{"formula": "IrAl", "sg": "Pm-3m", "case": "Os migration by the vacancy mechanism, starting from Os on Al's site and a vacancy of Al, whose lowest pair has Os moved to Ir's site", "xc": "PBEsol on r²SCAN geometries", "remark": "not checked against measurements; the host rearranges differently round the pair and the lone vacancy", "solute–vacancy binding energy (positive = attractive) [eV]": 0.54}
{"formula": "Ni3Si (trinickel silicide)", "sg": "Pm-3m", "case": "Ir diffusing by the vacancy mechanism, substituting for Ni, as a complex with a vacant Ni site", "xc": "r²SCAN", "remark": "not checked against measurements", "solute–vacancy binding energy (positive = attractive) [eV]": 0.18}
{"formula": "WC (tungsten carbide)", "sg": "P-6m2", "case": "Be diffusing by the vacancy mechanism, substituting for W, as a complex with a vacant W site", "xc": "PBEsol on r²SCAN geometries", "remark": "not checked against measurements; may not be converged with the cell's size; the host rearranges differently round the pair and the lone vacancy", "solute–vacancy binding energy (positive = attractive) [eV]": 1.07}
{"formula": "NbN (niobium nitride)", "sg": "P-6m2", "case": "Ir diffusing by the vacancy mechanism, substituting for Nb, as a complex with a vacant Nb site", "xc": "r²SCAN", "remark": "not checked against measurements", "solute–vacancy binding energy (positive = attractive) [eV]": 1.46}
{"formula": "TaN (tantalum nitride)", "sg": "P-6m2", "case": "Fe diffusing by the vacancy mechanism, substituting for Ta, as a complex with a vacant Ta site", "xc": "optB86b-vdW on r²SCAN geometries", "remark": "not checked against measurements", "solute–vacancy binding energy (positive = attractive) [eV]": 0.31}
{"formula": "RuSi (ruthenium monosilicide)", "sg": "Pm-3m", "case": "Ag diffusing by the vacancy mechanism, substituting for Si, as a complex with a vacant Si site", "xc": "r²SCAN", "remark": "not checked against measurements; may not be converged with the cell's size", "solute–vacancy binding energy (positive = attractive) [eV]": -0.31}
{"formula": "VN", "sg": "P-6m2", "case": "Ge migration by the vacancy mechanism, on V's site, paired with a vacancy of V", "xc": "RPBE on r²SCAN geometries", "remark": "not checked against measurements; a structure wasn't relaxed in its final electronic state", "solute–vacancy binding energy (positive = attractive) [eV]": 0.46}
{"formula": "TaSi2 (tantalum disilicide)", "sg": "P6222", "case": "La diffusing by the vacancy mechanism, substituting for Si, as a complex with a vacant Si site", "xc": "PBEsol on r²SCAN geometries", "remark": "not checked against measurements", "solute–vacancy binding energy (positive = attractive) [eV]": 2.90}
{"formula": "NbSi2 (niobium disilicide)", "sg": "P6222", "case": "La diffusing by the vacancy mechanism, substituting for Si, as a complex with a vacant Si site", "xc": "PBEsol on r²SCAN geometries", "remark": "not checked against measurements", "solute–vacancy binding energy (positive = attractive) [eV]": 2.65}
{"formula": "Al3Sc (scandium trialuminide)", "sg": "Pm-3m", "case": "K diffusing by the vacancy mechanism, substituting for Al, as a complex with a vacant Al site", "xc": "PBEsol on r²SCAN geometries", "remark": "not checked against measurements", "solute–vacancy binding energy (positive = attractive) [eV]": 0.93}
{"formula": "RuTi", "sg": "Pm-3m", "case": "Sc migration by the vacancy mechanism, starting from Sc on Ru's site and a vacancy of Ru, whose lowest pair has Sc moved to Ti's site", "xc": "r²SCAN", "remark": "not checked against measurements; a structure wasn't relaxed in its final electronic state; may not be converged with the cell's size; the host rearranges differently round the pair and the lone vacancy", "solute–vacancy binding energy (positive = attractive) [eV]": 0.72}
{"formula": "HfC (hafnium carbide)", "sg": "Fm-3m", "case": "Au diffusing by the vacancy mechanism, substituting for Hf, as a complex with a vacant Hf site", "xc": "PBEsol on r²SCAN geometries", "remark": "not checked against measurements", "solute–vacancy binding energy (positive = attractive) [eV]": 3.53}
{"formula": "TaC (tantalum carbide)", "sg": "Fm-3m", "case": "Pd diffusing by the vacancy mechanism, substituting for C, as a complex with a vacant C site", "xc": "r²SCAN", "remark": "not checked against measurements", "solute–vacancy binding energy (positive = attractive) [eV]": 0.11}
{"formula": "TiSi2 (titanium disilicide)", "sg": "Cmcm", "case": "Sc diffusing by the vacancy mechanism, on the Ti site, paired with a V_Ti, axes a < c < b", "xc": "PBEsol on r²SCAN geometries", "remark": "not checked against measurements", "solute–vacancy binding energy (positive = attractive) [eV]": 0.03}
{"formula": "Ta2C", "sg": "P-3m1", "case": "Ga migration by the vacancy mechanism, on Ta's site, paired with a vacancy of Ta", "xc": "r²SCAN", "remark": "not checked against measurements", "solute–vacancy binding energy (positive = attractive) [eV]": 0.71}
{"formula": "TiB2", "sg": "P6/mmm", "case": "Au migration by the vacancy mechanism, on Ti's site, paired with a vacancy of Ti", "xc": "r²SCAN", "remark": "not checked against measurements; may not be converged with the cell's size", "solute–vacancy binding energy (positive = attractive) [eV]": 0.52}